Co₂Ag₂Cu₃ (#160), 3 GPa
functional: DFT (r2SCAN)
volume: 13 Å3/atom

AgCNSe (#58)
functional: DFT (r2SCAN)
harmonic mean of the directional hole effective masses: 0.696 mₑ
50th-percentile optical transition energy: 6.338 eV